First-principles data

| compound | space group | theory | K0 [GPa] |
|---|---|---|---|
| Hf4GaN2 | Cmcm | PBEsol | 194 |
| CsPdTe | C2/m, No. 12 | r²SCAN | 19 |
| O4Tl3V | Imm2, No. 44 | r2SCAN+rVV10 | 34 |
| Sc3SeS3 | I4132 | r2SCAN+rVV10 | 72 |
| PrMg5 | P6/mmm | r²SCAN | 38 |
| MnPd2 | I4/mmm, No. 139 | r²SCAN | 153 |
| C4Nb3Ti | Cmmm, No. 65 | r²SCAN | 301 |
| La5Sn2Ge | Pbam | r2SCAN+rVV10 | 50 |